| Formula | Space group | Case | Functional | Remark | Surface formation energy [J m⁻²] |
|---|---|---|---|---|---|
| calcium tin telluride Ca$_4$Sn$_3$Te$_7$ | R$\bar{3}$m, rhombohedral | (0001) face | r2SCAN+rVV10 | - | 0.42 |
| apatite-type Gd$_5$Si$_3$O$_{12}$N(10$\bar{1}$2) surface | - | - | r²SCAN | - | 1.27 |
| CuGaSi2P4 | I-42m | (102) surface | r2SCAN+rVV10 | - | 1.11 |
| tantalum niobium nitride TaNbN$_2$ | P$\bar{6}$m2, hexagonal | (10$\bar{1}$1) face | r²SCAN | - | 2.45 |
| γ-MoC(11$\bar{2}$0) surface | P$\bar{6}$m2, hexagonal | - | r²SCAN | - | 3.57 |
| aluminum tantalum molybdenum oxide AlTaMoO$_6$ | P2$_1$/c, monoclinic | (100) face | r2SCAN+rVV10 | - | 1.92 |
| lead lanthanum tin telluride Pb$_4$La$_2$SnTe$_9$ | C2/m, monoclinic | (021) face | r2SCAN+rVV10 | - | 0.32 |
| Hf2Al | P63/mmc | (21-30) surface | r²SCAN | - | 2.06 |
| intermetallic YCu$_2$Al$_3$(20$\bar{2}$1) surface | P6/mmm, hexagonal | - | r²SCAN | - | 1.43 |
| Ba2Al2S5 | C2/c | (110) surface | r²SCAN | - | 0.54 |
| hafnium molybdenum phosphide Hf$_9$Mo$_4$P | P6$_3$/mmc, hexagonal | (10$\bar{1}$1) face | r²SCAN | - | 2.34 |
| Li2MgNi3O8 | R-3m | (01-15) surface, no spin | r²SCAN | may be polar | 1.50 |